DFT results

* KPrPdO₃ [C2/m]: hybrid DFT (HSE06) (remark: 4f levels left out) calculated E_gap 2.32 eV
* BaHfSi₃O₉ [P6̄c2]: hybrid DFT (HSE06) calculated E_gap 6.48 eV
* RbTlGeOS₂ [C2/m]: hybrid DFT (HSE06) calculated E_gap 3.30 eV
* C9H9NO2S [P-1]: hybrid DFT (HSE06) calculated E_gap 5.22 eV